DFT results

rVV10 predicts that MnS$_2$ (R$\bar{3}$m) has a lowest optical-branch frequency at the BZ center (negative for an imaginary mode) of 239.3 cm⁻¹.
DFT-PBEsol gives SrMgAg$_5$ (I$\bar{4}$m2) (-0.75% uniaxial strain along [001]) a lowest optical-branch frequency at the BZ center (negative for an imaginary mode) of 67.48 cm⁻¹.
PET-OMat-S (machine-learned potential) gives Zr$_2$Al (I4/mcm) (on the lattice of Zr2Si) a lowest optical-branch frequency at the BZ center (negative for an imaginary mode) of 82.90 cm⁻¹.
revPBE0+SOC gives BeCuGaS$_3$ (Cm) (on the lattice of BeCuGaSe3) a lowest optical-branch frequency at the BZ center (negative for an imaginary mode) of 57.24 cm⁻¹.
GFN1-xTB (tight binding) predicts that Nb$_2$S (P4/nmm) has a lowest optical-branch frequency at the BZ center (negative for an imaginary mode) of 53.23 cm⁻¹.
DFT-PBEsol predicts that Au$_2$InScSe$_3$S (P1) has a lowest optical-branch frequency at the BZ center (negative for an imaginary mode) of 39.14 cm⁻¹.
DFT-PBEsol gives Bi2S3 (P21/m) a lowest optical-branch frequency at the BZ center (negative for an imaginary mode) of 40.04 cm⁻¹.
DFT-PBEsol predicts that β-BeO (+4.5% biaxial strain in the (110) plane) has a lowest optical-branch frequency at the BZ center (negative for an imaginary mode) of 194.2 cm⁻¹, an average ε$_∞$ of 3.087 and a direction-averaged n(0) of 1.757. In the lab, unstrained BeO (bromellite (wurtzite type), P63mc) shows a refractive index of 1.719 (at 589 nm). In the lab, unstrained BeO (wurtzite, P63mc) shows an electronic permittivity of 2.95.